Computed values

formula, symmetry, system, method, remark, result
MgCuPtAl, F-43m, -, r2SCAN+SOC, -, density of states N(E) averaged over approximately E_F ± 0.2 eV 0.281 states/eV per atom; avg. Fermi velocity v_F 10.78 10⁵ m/s
hexagonal rhodium, P63/mmc, -, LDA+SOC, doubtful, density of states N(E) averaged over approximately E_F ± 0.2 eV 1.380 states/eV per atom
Ag2CdPbS2Se2, Fmm2, +2.4% shear strain between [100] and [010], PBEsol, -, density of states N(E) averaged over approximately E_F ± 0.2 eV 0.224 states/eV per atom; strain energy 0.315 meV atom⁻¹; tangential stress 0.161 GPa
cubic V3Ir, Fm-3m, -, PBEsol, -, "density of states N(E) averaged over approximately E_F ± 0.2 eV 0.749 states/eV per atom; avg. Fermi velocity v_F 2.750 10⁵ m/s; orientationally averaged unscreened plasma frequency 3.485 eV; bulk resistivity × MFP, directional mean 13.04 10⁻¹⁶ Ω m²"
cubic NiZnAs, F-43m, -, OFR2, -, density of states N(E) averaged over approximately E_F ± 0.2 eV 0.427 states/eV per atom; avg. Fermi velocity v_F 6.772 10⁵ m/s
Zr2ZnGa, P4/mmm, -, optB88-vdW, -, density of states N(E) averaged over approximately E_F ± 0.2 eV 0.775 states/eV per atom; avg. Fermi velocity v_F 3.490 10⁵ m/s
rhombohedral WPd4, R-3m, -, AM05, -, density of states N(E) averaged over approximately E_F ± 0.2 eV 1.216 states/eV per atom
tetragonal SrHfPt, P4/nmm, -, MS0, -, density of states N(E) averaged over approximately E_F ± 0.2 eV 0.779 states/eV per atom
orthorhombic La6Cd3In, Pmm2, -, r2SCAN, doubtful, density of states N(E) averaged over approximately E_F ± 0.2 eV 1.083 states/eV per atom
orthorhombic zirconium disilicide, Cmcm, +1.5% [100] uniaxial strain, r2SCAN, -, "density of states N(E) averaged over approximately E_F ± 0.2 eV 0.245 states/eV per atom; strain energy 2.423 meV atom⁻¹; uniaxial stress (+ tensile, − compressive) 3.064 GPa"
tetragonal ordered RuGe0.2Si0.8, P4/mmm, -, HSE06, "doubtful: the k-mesh, or the interpolation on it, may be too coarse", density of states N(E) averaged over approximately E_F ± 0.2 eV 0.084 states/eV per atom
tetragonal VIr2Rh, P4/mmm, "(110) biaxial strain, ε = -1%", PBEsol, -, density of states N(E) averaged over approximately E_F ± 0.2 eV 0.528 states/eV per atom; avg. Fermi velocity v_F 4.949 10⁵ m/s; strain energy 6.316 meV atom⁻¹; mean biaxial stress (tension positive) -7.626 GPa
cubic PtPdAl2, Fm-3m, -, PBEsol, -, density of states N(E) averaged over approximately E_F ± 0.2 eV 0.323 states/eV per atom; avg. Fermi velocity v_F 9.886 10⁵ m/s; G_VRH 50.42 GPa; isotropic Young's modulus in the Voigt–Reuss–Hill (VRH) scheme 138.8 GPa; elastic stiffness constant C11 215.1 GPa; elastic stiffness constant C12 173.9 GPa
cubic MgRuCoSi, F-43m, -, r2SCAN, -, "density of states N(E) averaged over approximately E_F ± 0.2 eV 0.389 states/eV per atom; avg. Fermi velocity v_F 5.952 10⁵ m/s; orientationally averaged unscreened plasma frequency 5.789 eV; bulk resistivity × MFP, directional mean 10.36 10⁻¹⁶ Ω m²"
tetragonal MoIrPt, I4mm, -, vdW-DF-cx, -, density of states N(E) averaged over approximately E_F ± 0.2 eV 0.756 states/eV per atom; avg. Fermi velocity v_F 5.019 10⁵ m/s
TaNbMn2, P4/mmm, on the lattice of HfNbMn2, r2SCAN, -, density of states N(E) averaged over approximately E_F ± 0.2 eV 0.265 states/eV per atom
InGaPSb, P21/m, -, TM, -, density of states N(E) averaged over approximately E_F ± 0.2 eV 0.326 states/eV per atom
tetragonal CoPdCu2N, P4/mmm, -, PBEsol, -, density of states N(E) averaged over approximately E_F ± 0.2 eV 0.696 states/eV per atom; spin polarization near the Fermi level -60.01 %; G_VRH 76.24 GPa; isotropic Young's modulus in the Voigt–Reuss–Hill (VRH) scheme 203.6 GPa; elastic stiffness constant C11 315.9 GPa; elastic stiffness constant C12 124.3 GPa
tetragonal WPt2Cu, P4/mmm, "+1.5% biaxial strain parallel to (100), zero out-of-plane strain", PBEsol, -, density of states N(E) averaged over approximately E_F ± 0.2 eV 0.473 states/eV per atom; avg. Fermi velocity v_F 5.427 10⁵ m/s; strain energy 11.22 meV atom⁻¹; mean biaxial stress (tension positive) 8.073 GPa
MoCu4Al, Cmmm, -, MS-PBEl, -, density of states N(E) averaged over approximately E_F ± 0.2 eV 0.501 states/eV per atom
trigonal GaGe2SbSe5, P3m1, -, HSE06, -, density of states N(E) averaged over approximately E_F ± 0.2 eV 0.177 states/eV per atom
hexagonal Zr3Cu2AuAl3, P-62m, -, rMS-RPBEl, -, density of states N(E) averaged over approximately E_F ± 0.2 eV 0.368 states/eV per atom
orthorhombic WNb2CN2, Amm2, -, HSE12s+SOC, -, density of states N(E) averaged over approximately E_F ± 0.2 eV 0.042 states/eV per atom
hexagonal MgGa5, P-62m, -, r2SCAN, doubtful, density of states N(E) averaged over approximately E_F ± 0.2 eV 0.349 states/eV per atom